Simulation summary

Ag2SbTe (P-6m2) by r2SCAN+rVV10, from the Fermi surface → ⟨ħω_p⟩ 6.62 eV
N₃Sc₄Si (#194) by r2SCAN, from the Fermi surface → ⟨ħω_p⟩ 3.36 eV
Sc2TaCo3 (Cmmm) by r2SCAN+rVV10, from the Fermi surface → ⟨ħω_p⟩ 3.66 eV
Ba4GaSn3 (Pmm2) by r2SCAN+rVV10, from the Fermi surface → ⟨ħω_p⟩ 1.77 eV